Within r²SCAN on HSE06 geometries, Sc on Mg's site next to interstitial H in MgO [Fm-3m] (charge +1, spin 1/2, about C3v symmetry, nucleus: O with 1 H at 1.98 Å, 5 Mg at 2.08 to 2.23 Å and 1 Sc at 2.13 Å, 1.98 Å from the atom with the most spin, mean of 3 alike) (remark: this charge is never the stable one; in a test radical the isotropic part was over 25% off the all-electron value) is found to have an isotropic hyperfine parameter a for ¹⁷O of -59.4 MHz and a ¹⁷O anisotropic HFCC A_aniso (A∥ = A_iso + 2A_aniso) of -16.9 MHz.
Within DD-PBE0 on HSE06 geometries, Zn on Si's site next to interstitial Na in diamond cubic Si [Fd-3m] (charge 0, spin 1/2, about Cs symmetry, nucleus: Si with 3 Si at 2.33 to 2.41 Å, 1 Zn at 2.71 Å and 1 Na at 2.77 Å, with the most spin) (remark: probably depends on the cell's size) is found to have an integrated spin magnetization in the atom's Voronoi volume of 0.252 electrons.
Within DD-PBE0 on HSE06 geometries, a Cl atom occupying an O lattice site complexed with a F atom occupying an O lattice site in monoclinic ZrO2 (charge +1, spin 1/2, on the O site with 3 Zr at a mean 2.09 Å and the O site with 3 Zr at a mean 2.09 Å, about C1 symmetry, nucleus: Zr with 7 O at 2.05 to 2.26 Å, 3.23 Å from the atom with the most spin) (remark: hardly checked against measurements for such a metal; the orbital term is left out, and may be large; the isotropic part lacks core polarization) is found to have a b(⁹¹Zr) (axial hf coupling, A∥ = a + 2b) of -0.94 MHz.
Within ωB97M-V/C-PCM//B3LYP-D4, the solution-phase process H2O + [Si(OH)3(SiH2BH3)]⁻ → Si(OH)4 + [SiH3(BH3)]⁻ (solvent: water) (undissociated molecules at 1 mol/L in pure water, no explicit solvent) (remark: checked against only a few measurements) is found to have a change in Gibbs energy on reaction at 25 °C of -131.2 kJ mol⁻¹.
Within GGA-PBEsol, the band of the Si-N stretch of NH bonded to Hf and Si (one mode per cell) at the reacting site after the step N-H* + Hf(NEtMe)4 → N-Hf(NEtMe)3* + HNEtMe on α-cristobalite SiO2(101) with 4.9 NH2 per nm² (1.6 nm² cell) (remark: one of several forms of this termination; the product may have lower forms) is found to have a ⟨d⟩ of the stretching bonds of 1.700 Å.
Within r²SCAN+rVV10, a single Au adatom on the diamond(111)–H surface at full termination, one H per top C site (remark: this method missed its lab check on metal adatoms) is found to have an atomic adsorption energy with respect to the isolated atom (negative means binding) of -0.678 eV.
Within harmonic transition-state theory on r²SCAN+rVV10//rev-vdW-DF2, the reaction Ru(EtCp)(dmpd)* → Ru(dmpd)* + (EtCp)* on Ru(10-15) precovered with 5.9 NH per nm² (1.69 nm² cell, dmpd: 2,4-dimethylpentadienyl) (remark: the same calculation in rev-vdW-DF2 missed its lab check on clean surfaces' barriers; the layer rearranges into a higher form than its reference, and a lower one may exist; the barrier may be far too high, as the path may not begin at the reactant's lowest pose; the saddle has no imaginary mode on a rigid slab; the search may have missed a lower arrangement of the layer; may be too fast, as any rise to the separated fragments isn't counted) is found to have a log10 k_f(200 °C) in s⁻¹ of 8.7, a log10 k_f(300 °C) in s⁻¹ of 9.5 and a log10 k_f(400 °C) in s⁻¹ of 10.0.
the reaction 2 Ni(PF3)4(g) + 27 Al(CH3)3(g) + 57/2 H2(g) → Ni2Al3(s) + 24 Al(CH3)2F(g) + 33 CH4(g) + 8 PH3(g) was studied in rev-vdW-DF2 (remark: this method missed its lab check, putting depositions too far uphill), where its ΔE_rxn (electronic) equals -44.65 eV, its free energy change of the reaction at 200 °C, 1 bar of each gas equals -46.52 eV, its free energy change of the reaction at 300 °C, 1 bar of each gas equals -47.51 eV and its free energy change of the reaction at 400 °C, 1 bar of each gas equals -48.36 eV.